DFT results

Calculations on Cs2CmF6 (P-3m1, #164) with DFT (r2SCAN) yield a conduction-band density-of-states effective mass of 20 m_e, a 300 K effective density of conduction-band states NC of 2.2e+21 per cm³, an energy offset to the CBM of the other spin channel of 2.63 eV, a hole effective mass mh* of 34 m_e, a density-of-states mass md* for holes of 25 m_e and a 300 K effective density of valence-band states NV of 3.1e+21 per cm³.